formula & symmetry & method & remark & highest optical phonon frequency at Γ [cm-1] \\
\hline
Zn4GaSn & Pmmm, no. 47 & PET-OMat-S (machine-learned potential) & without LO-TO splitting & 152 \\